DFT results

At the PBEsol on HSE06 geometries level, a vacant oxygen site (VO) in bixbyite Y2O3 (charge -1, spin 1/2, about C1 symmetry, nucleus: Y with 5 O at 2.28 to 2.30 Å, 4.0 Å from the atom with the most spin) (remark: hardly checked against measurements for such a metal; the orbital term is left out, and may be large; the isotropic part lacks core polarization) shows an A_iso(⁸⁹Y) of -41.8 MHz and an anisotropic ⁸⁹Y hyperfine parameter b (A∥ = a + 2b) of -2.47 MHz.